DFT results

r2SCAN+U+rVV10 run on CoCuKCl5 in C2/c, no. 15 finished: 3p-projected electron count per K site in the occupied bands = 6.0, band center ε_3p − E_VBM of occupied K states = -11.77 eV, 3d-projected electron count per Cu site in the occupied bands = 9.4, band center ε_3d − E_VBM of occupied Cu states = -2.15 eV, 3d-projected electron count per Co site in the occupied bands = 7.2, band center ε_3d − E_VBM of occupied Co states = -3.06 eV
r2SCAN run on Ta5Ge3B in P63/mcm, no. 193 finished: 5d-projected electron count per Ta site in the occupied bands = 4.1, centroid of the occupied Ta 5d PDOS (E_F = 0) = -3.31 eV, 4s-projected electron count per Ge site in the occupied bands = 1.2, centroid of the occupied Ge 4s PDOS (E_F = 0) = -10.25 eV, 4p-projected electron count per Ge site in the occupied bands = 2.9, centroid of the occupied Ge 4p PDOS (E_F = 0) = -4.45 eV
r2SCAN+U run on BaMnF5 in P212121 finished: 5p-projected electron count per Ba site in the occupied bands = 6.0, band center ε_5p − E_VBM of occupied Ba states = -10.67 eV, 3d-projected electron count per Mn site in the occupied bands = 4.8, band center ε_3d − E_VBM of occupied Mn states = -3.82 eV, 2p-projected electron count per F site in the occupied bands = 5.7, band center ε_2p − E_VBM of occupied F states = -3.78 eV
r2SCAN run on In2AgPt2 in P4/mbm, no. 127 finished: 5p-projected electron count per In site in the occupied bands = 2.2, centroid of the occupied In 5p PDOS (E_F = 0) = -3.85 eV
r2SCAN run on ordered YNbGe0.5Si0.5 in P4mm, no. 99 finished: 4p-projected electron count per Ge site in the occupied bands = 3.1, centroid of the occupied Ge 4p PDOS (E_F = 0) = -2.51 eV, 3p-projected electron count per Si site in the occupied bands = 3.1, centroid of the occupied Si 3p PDOS (E_F = 0) = -2.51 eV
r2SCAN+rVV10 run on C6H2K2N2O4 in Pnma, no. 62 finished: 2p-projected electron count per N site in the occupied bands = 3.7, band center ε_2p − E_VBM of occupied N states = -3.82 eV, 1s-projected electron count per H site in the occupied bands = 0.7, band center ε_1s − E_VBM of occupied H states = -6.10 eV
r2SCAN run on Ir4ZrCaSi4 in P4/mmm, no. 123 finished: 4d-projected electron count per Zr site in the occupied bands = 3.0, centroid of the occupied Zr 4d PDOS (E_F = 0) = -2.60 eV, 5d-projected electron count per Ir site in the occupied bands = 8.1, centroid of the occupied Ir 5d PDOS (E_F = 0) = -3.79 eV, 3p-projected electron count per Si site in the occupied bands = 3.0, centroid of the occupied Si 3p PDOS (E_F = 0) = -4.64 eV
r2SCAN run on La2Pd3CuGe4 in P-4m2 finished: 5d-projected electron count per La site in the occupied bands = 2.1, centroid of the occupied La 5d PDOS (E_F = 0) = -2.48 eV, 4f-projected electron count per La site in the occupied bands = 0.2, centroid of the occupied La 4f PDOS (E_F = 0) = -1.86 eV, 4d-projected electron count per Pd site in the occupied bands = 9.2, centroid of the occupied Pd 4d PDOS (E_F = 0) = -3.69 eV
r2SCAN run on AgGa3Al6 in Cmc21 finished: 3p-projected electron count per Al site in the occupied bands = 2.0, centroid of the occupied Al 3p PDOS (E_F = 0) = -4.20 eV
r2SCAN run on ErTc2 in P63/mmc finished: 5d-projected electron count per Er site in the occupied bands = 2.2, centroid of the occupied Er 5d PDOS (E_F = 0) = -2.12 eV, 4d-projected electron count per Tc site in the occupied bands = 6.1, centroid of the occupied Tc 4d PDOS (E_F = 0) = -2.44 eV
r2SCAN+rVV10 run on C21H14ClNO in P-1, no. 2 finished: 2p-projected electron count per N site in the occupied bands = 3.4, band center ε_2p − E_VBM of occupied N states = -5.85 eV, 3p-projected electron count per Cl site in the occupied bands = 5.1, band center ε_3p − E_VBM of occupied Cl states = -3.25 eV
r2SCAN+rVV10 run on Ba6Se3SCl2 in C2/m, no. 12 finished: 3p-projected electron count per Cl site in the occupied bands = 5.8, centroid of the occupied Cl 3p PDOS (E_F = 0) = -6.75 eV
r2SCAN run on Ti3Ac2Cs2O10 in I4/mmm, no. 139 finished: 3d-projected electron count per Ti site in the occupied bands = 2.0, band center ε_3d − E_VBM of occupied Ti states = -2.72 eV, 2p-projected electron count per O site in the occupied bands = 4.9, band center ε_2p − E_VBM of occupied O states = -1.85 eV
r2SCAN+rVV10 run on C11H11NO3S in P-1 finished: 2p-projected electron count per C site in the occupied bands = 2.7, band center ε_2p − E_VBM of occupied C states = -5.43 eV, 1s-projected electron count per H site in the occupied bands = 0.7, band center ε_1s − E_VBM of occupied H states = -5.98 eV, 2p-projected electron count per O site in the occupied bands = 4.6, band center ε_2p − E_VBM of occupied O states = -4.47 eV
r2SCAN run on PdNi4N in C2/c, no. 15 finished: 3d-projected electron count per Ni site in the occupied bands = 8.8, centroid of the occupied Ni 3d PDOS (E_F = 0) = -1.89 eV, 4d-projected electron count per Pd site in the occupied bands = 9.4, centroid of the occupied Pd 4d PDOS (E_F = 0) = -2.92 eV, 2p-projected electron count per N site in the occupied bands = 4.2, centroid of the occupied N 2p PDOS (E_F = 0) = -7.42 eV
r2SCAN run on CdRb3B5O10 in P21/c, no. 14 finished: 4p-projected electron count per Rb site in the occupied bands = 6.0, band center ε_4p − E_VBM of occupied Rb states = -8.78 eV, 4d-projected electron count per Cd site in the occupied bands = 9.9, band center ε_4d − E_VBM of occupied Cd states = -6.00 eV, 2p-projected electron count per B site in the occupied bands = 1.1, band center ε_2p − E_VBM of occupied B states = -4.67 eV
r2SCAN+rVV10 run on C11H8BrHgI2N3O in C2/m, no. 12 finished: 2p-projected electron count per N site in the occupied bands = 3.4, band center ε_2p − E_VBM of occupied N states = -5.05 eV, 1s-projected electron count per H site in the occupied bands = 0.6, band center ε_1s − E_VBM of occupied H states = -6.21 eV, 5p-projected electron count per I site in the occupied bands = 5.5, band center ε_5p − E_VBM of occupied I states = -1.68 eV
r2SCAN+rVV10 run on AgRbSe3 in C2/c, no. 15 finished: 4p-projected electron count per Rb site in the occupied bands = 6.0, band center ε_4p − E_VBM of occupied Rb states = -11.00 eV, 4d-projected electron count per Ag site in the occupied bands = 9.8, band center ε_4d − E_VBM of occupied Ag states = -3.98 eV, 4p-projected electron count per Se site in the occupied bands = 4.5, band center ε_4p − E_VBM of occupied Se states = -2.78 eV
r2SCAN run on Ag2Mg4La in P42/mnm, no. 136 finished: 5d-projected electron count per La site in the occupied bands = 2.6, centroid of the occupied La 5d PDOS (E_F = 0) = -1.62 eV, 4f-projected electron count per La site in the occupied bands = 0.1, centroid of the occupied La 4f PDOS (E_F = 0) = -1.37 eV, 4d-projected electron count per Ag site in the occupied bands = 9.8, centroid of the occupied Ag 4d PDOS (E_F = 0) = -5.33 eV
r2SCAN+U run on CuAg4F6 in P4/mnc, no. 128 finished: 4d-projected electron count per Ag site in the occupied bands = 9.9, band center ε_4d − E_VBM of occupied Ag states = -0.96 eV, 3d-projected electron count per Cu site in the occupied bands = 9.1, band center ε_3d − E_VBM of occupied Cu states = -3.69 eV, 2p-projected electron count per F site in the occupied bands = 5.7, band center ε_2p − E_VBM of occupied F states = -3.55 eV
r2SCAN run on AlYLa14 in P4/mmm, no. 123 finished: 5d-projected electron count per La site in the occupied bands = 2.3, centroid of the occupied La 5d PDOS (E_F = 0) = -0.94 eV, 4f-projected electron count per La site in the occupied bands = 0.1, centroid of the occupied La 4f PDOS (E_F = 0) = -0.60 eV, 4d-projected electron count per Y site in the occupied bands = 1.8, centroid of the occupied Y 4d PDOS (E_F = 0) = -0.78 eV
r2SCAN run on ScZr2 in C2/m finished: 3d-projected electron count per Sc site in the occupied bands = 1.8, centroid of the occupied Sc 3d PDOS (E_F = 0) = -1.03 eV, 4d-projected electron count per Zr site in the occupied bands = 3.1, centroid of the occupied Zr 4d PDOS (E_F = 0) = -1.26 eV
r2SCAN+rVV10 run on Bi2AuAgSr2 in P-6m2, no. 187 finished: 4d-projected electron count per Ag site in the occupied bands = 9.9, centroid of the occupied Ag 4d PDOS (E_F = 0) = -5.38 eV, 5d-projected electron count per Au site in the occupied bands = 9.8, centroid of the occupied Au 5d PDOS (E_F = 0) = -5.04 eV, 6s-projected electron count per Bi site in the occupied bands = 1.8, centroid of the occupied Bi 6s PDOS (E_F = 0) = -11.52 eV
r2SCAN run on Cu4Nd3Ge4 in Immm, no. 71 finished: 4p-projected electron count per Ge site in the occupied bands = 3.2, centroid of the occupied Ge 4p PDOS (E_F = 0) = -2.53 eV
r2SCAN run on Nb2TaAs in I-4, no. 82 finished: 4p-projected electron count per As site in the occupied bands = 3.5, centroid of the occupied As 4p PDOS (E_F = 0) = -4.99 eV
r2SCAN+rVV10 run on Y4BCl6 in Pbam, no. 55 finished: 4d-projected electron count per Y site in the occupied bands = 1.7, centroid of the occupied Y 4d PDOS (E_F = 0) = -3.53 eV, 2p-projected electron count per B site in the occupied bands = 2.7, centroid of the occupied B 2p PDOS (E_F = 0) = -1.47 eV, 3p-projected electron count per Cl site in the occupied bands = 5.4, centroid of the occupied Cl 3p PDOS (E_F = 0) = -5.85 eV
r2SCAN run on Al2Ge2O7 in P21/c finished: 3p-projected electron count per Al site in the occupied bands = 0.6, band center ε_3p − E_VBM of occupied Al states = -3.73 eV, 4s-projected electron count per Ge site in the occupied bands = 0.5, band center ε_4s − E_VBM of occupied Ge states = -7.63 eV, 4p-projected electron count per Ge site in the occupied bands = 1.0, band center ε_4p − E_VBM of occupied Ge states = -4.37 eV
r2SCAN run on AcBN2 in P-1, no. 2 finished: 6d-projected electron count per Ac site in the occupied bands = 1.2, band center ε_6d − E_VBM of occupied Ac states = -2.39 eV, 5f-projected electron count per Ac site in the occupied bands = 0.4, band center ε_5f − E_VBM of occupied Ac states = -1.96 eV, 2p-projected electron count per B site in the occupied bands = 1.2, band center ε_2p − E_VBM of occupied B states = -4.15 eV
r2SCAN run on AlNbTi2C in P4/mmm, no. 123 finished: 2p-projected electron count per C site in the occupied bands = 3.3, centroid of the occupied C 2p PDOS (E_F = 0) = -4.08 eV
r2SCAN run on Y2RhAu in Amm2 finished: 4d-projected electron count per Y site in the occupied bands = 2.0, centroid of the occupied Y 4d PDOS (E_F = 0) = -2.27 eV, 4d-projected electron count per Rh site in the occupied bands = 8.5, centroid of the occupied Rh 4d PDOS (E_F = 0) = -2.07 eV, 5d-projected electron count per Au site in the occupied bands = 9.5, centroid of the occupied Au 5d PDOS (E_F = 0) = -5.41 eV
r2SCAN run on InAuEr in P-62m, no. 189 finished: 5p-projected electron count per In site in the occupied bands = 2.4, centroid of the occupied In 5p PDOS (E_F = 0) = -2.93 eV
r2SCAN run on La2CuAgAs2O2 in P-4m2 finished: 4d-projected electron count per Ag site in the occupied bands = 9.7, centroid of the occupied Ag 4d PDOS (E_F = 0) = -5.11 eV, 4s-projected electron count per As site in the occupied bands = 1.7, centroid of the occupied As 4s PDOS (E_F = 0) = -10.85 eV, 4p-projected electron count per As site in the occupied bands = 4.0, centroid of the occupied As 4p PDOS (E_F = 0) = -2.56 eV